With r²SCAN+rVV10, we obtain for Ba₂Pt in P-3m1 an absorption of a small sphere in water (400 to 700 nm) of 31 μm²/μm³ and an absorption of a small sphere in water (700 to 1350 nm) of 11 μm²/μm³.

With r2SCAN, we obtain for CoNi3Si8 in Pm-3m an absorption of a small sphere in water (400 to 700 nm) of 7.7 μm²/μm³ and an absorption of a small sphere in water (700 to 1350 nm) of 9.7 μm²/μm³.

With r2SCAN, we obtain for LaIr₂GaSi in P4/nmm an absorption of a small sphere in water (400 to 700 nm) of 14 μm²/μm³ and an absorption of a small sphere in water (700 to 1350 nm) of 5.9 μm²/μm³.

With r²SCAN+rVV10, we obtain for FrAmS2 in R-3m an absorption of a small sphere in water (400 to 700 nm) of 6.6 μm²/μm³ and an absorption of a small sphere in water (700 to 1350 nm) of 1.5 μm²/μm³.

With r2SCAN, we obtain for Nb₂N₃ in Pnma an absorption of a small sphere in water (400 to 700 nm) of 7.3 μm²/μm³ and an absorption of a small sphere in water (700 to 1350 nm) of 3.3 μm²/μm³.

With r2SCAN, we obtain for DyBe₁₃ in Fm-3c an absorption of a small sphere in water (400 to 700 nm) of 15 μm²/μm³ and an absorption of a small sphere in water (700 to 1350 nm) of 8.3 μm²/μm³.

Calculations on ScCo2P2 in P4/nmm with r2SCAN yield an absorption of a small sphere in water (400 to 700 nm) of 13 μm²/μm³ and an absorption of a small sphere in water (700 to 1350 nm) of 7.1 μm²/μm³.

With r2SCAN, we obtain for La₄PtZn₃ in P4/mmm an absorption of a small sphere in water (400 to 700 nm) of 22 μm²/μm³ and an absorption of a small sphere in water (700 to 1350 nm) of 5.6 μm²/μm³.

Calculations on Hf₄GaGe in I422 with r2SCAN yield an absorption of a small sphere in water (400 to 700 nm) of 14 μm²/μm³ and an absorption of a small sphere in water (700 to 1350 nm) of 6.7 μm²/μm³.

With r²SCAN+rVV10, we obtain for Sr₂CaAl₂Sb₄ in C2/m an absorption of a small sphere in water (400 to 700 nm) of 6.9 μm²/μm³ and an absorption of a small sphere in water (700 to 1350 nm) of 1.3 μm²/μm³.

Calculations on CaNiP₂ in I-4m2 with r2SCAN yield an absorption of a small sphere in water (400 to 700 nm) of 22 μm²/μm³ and an absorption of a small sphere in water (700 to 1350 nm) of 11 μm²/μm³.

With r2SCAN, we obtain for SrPtCu in Imma an absorption of a small sphere in water (400 to 700 nm) of 20 μm²/μm³ and an absorption of a small sphere in water (700 to 1350 nm) of 5.0 μm²/μm³.

With r²SCAN+rVV10, we obtain for HfBi₂ in I4/mcm an absorption of a small sphere in water (400 to 700 nm) of 9.4 μm²/μm³ and an absorption of a small sphere in water (700 to 1350 nm) of 3.5 μm²/μm³.

Calculations on Sr2Rh7P6 in P-421m with r2SCAN yield an absorption of a small sphere in water (400 to 700 nm) of 15 μm²/μm³ and an absorption of a small sphere in water (700 to 1350 nm) of 4.7 μm²/μm³.

With r2SCAN, we obtain for MoCr₂ in Fd-3m an absorption of a small sphere in water (400 to 700 nm) of 8.0 μm²/μm³ and an absorption of a small sphere in water (700 to 1350 nm) of 3.0 μm²/μm³.

With r2SCAN, we obtain for Mg2Pt3Al9 in Cmcm an absorption of a small sphere in water (400 to 700 nm) of 10 μm²/μm³ and an absorption of a small sphere in water (700 to 1350 nm) of 3.5 μm²/μm³.

With r²SCAN+rVV10, we obtain for PtTe in R-3m an absorption of a small sphere in water (400 to 700 nm) of 18 μm²/μm³ and an absorption of a small sphere in water (700 to 1350 nm) of 5.7 μm²/μm³.

Calculations on Sc₄C₂BiAs in P-6m2 with r2SCAN yield an absorption of a small sphere in water (400 to 700 nm) of 18 μm²/μm³ and an absorption of a small sphere in water (700 to 1350 nm) of 7.3 μm²/μm³.

Calculations on Rh₅Ga₂Al in Pbam with r2SCAN yield an absorption of a small sphere in water (400 to 700 nm) of 14 μm²/μm³ and an absorption of a small sphere in water (700 to 1350 nm) of 3.7 μm²/μm³.

With r2SCAN, we obtain for MgZrTi2C in P4/mmm an absorption of a small sphere in water (400 to 700 nm) of 15 μm²/μm³ and an absorption of a small sphere in water (700 to 1350 nm) of 5.0 μm²/μm³.

Calculations on Ti2NiGa3 in Pmm2 with r2SCAN yield an absorption of a small sphere in water (400 to 700 nm) of 12 μm²/μm³ and an absorption of a small sphere in water (700 to 1350 nm) of 4.9 μm²/μm³.

With r2SCAN, we obtain for V2N in Pbcn an absorption of a small sphere in water (400 to 700 nm) of 12 μm²/μm³ and an absorption of a small sphere in water (700 to 1350 nm) of 4.0 μm²/μm³.

With r2SCAN, we obtain for CoNi₃ in I4/mmm an absorption of a small sphere in water (400 to 700 nm) of 12 μm²/μm³ and an absorption of a small sphere in water (700 to 1350 nm) of 3.7 μm²/μm³.

With r2SCAN, we obtain for Tb₄Co₃Ga₁₆ in P4/mmm an absorption of a small sphere in water (400 to 700 nm) of 9.5 μm²/μm³ and an absorption of a small sphere in water (700 to 1350 nm) of 3.3 μm²/μm³.